DFT results

compound; symmetry; system; functional; remark; formation energy [eV per atom]; measured
Pd4Ag3Ga; I4/mmm; -; PBEsol; -; -0.3; -
Ga2O3; Pbcn; -; r²SCAN; -; -2.0; Ga2O3 (C2/m): formation enthalpy = -1089 kJ/mol (298.15 K)
MgGeO3 ilmenite; -; -; HSE06; -; -2.2; MgGeO3 (phase not stated): formation enthalpy = -1208.3 kJ/mol (298 K)
Ti4AgAl5; P4/mmm; -; PET-MAD-S 1.6 (machine-learned potential); -; -0.4; -
CsSrBr3; R3c; -; r²SCAN; doubtful: it includes the strain energy of another functional's geometry; -2.4; -
Pd5AgZn4; P4/mmm, #123; -; AM05; doubtful: it includes the strain energy of another functional's geometry; -0.5; -
Sn2TiS4TeSe; Cm, #8; -; r2SCAN+D3(BJ); -; -0.7; -
WMoSe2Te2; Cm; sheet, 1 layer; r2SCAN+D3(BJ); -; -0.3; -
Cs2Rb2Na8As3P; Fmm2; -; rMS-RPBEl; doubtful: it includes the strain energy of another functional's geometry; -0.3; -
Rb2Li2ThO4; C2/m, #12; -; HSE06; -; -2.3; -
Zn2MnNbO6; P1, #1; -; HSE06; -; -2.0; -
La3InGe; Fmmm, #69; -; HSE06; doubtful: it includes the strain energy of another functional's geometry; -0.7; -